First-principles data

With r²SCAN with HSE06's shift, we obtain for amorphous Ge0.35Te0.35Se0.3 (remark: a learned potential made the glass) a n(1550 nm) of 3.463.